Simulation summary

Y2MgH8, 2D slab by PBEsol -> lowest optical phonon at the zone centre (negative if imaginary) -312.8 cm⁻¹
Nb3NaK2S9 in No. 156 by MACE-MPA-0+D3(BJ) (machine-learned potential) -> lowest optical phonon at the zone centre (negative if imaginary) -77.88 cm⁻¹
TiSi in No. 65, +1% [001] uniaxial strain by PET-OMat-S (machine-learned potential) -> lowest optical phonon at the zone centre (negative if imaginary) 140.9 cm⁻¹
Ga2AlN3 in No. 36, +2.4% [010] uniaxial strain by PBEsol -> lowest optical phonon at the zone centre (negative if imaginary) 151.1 cm⁻¹, mean electronic relative permittivity 5.383, long-wavelength refractive index (mean over directions) 2.320
Ga2InPAs2 in No. 156 by PET-OMat-S (machine-learned potential) -> lowest optical phonon at the zone centre (negative if imaginary) 44.89 cm⁻¹
BiSb in No. 160 by MACE-MPA-0 (machine-learned potential) (remark: doubtful: it relaxed to a cell whose proportions differ from the given one's by over 8%) -> lowest optical phonon at the zone centre (negative if imaginary) 102.6 cm⁻¹
MgZnF4 in Cmmm by LDA -> lowest optical phonon at the zone centre (negative if imaginary) 53.53 cm⁻¹
Cs2ClBr in No. 123, (001)-plane biaxial strain: +1.5% by PBEsol -> lowest optical phonon at the zone centre (negative if imaginary) 31.99 cm⁻¹, mean electronic relative permittivity 3.037, long-wavelength refractive index (mean over directions) 1.743, birefringence (extraordinary less ordinary index) -0.001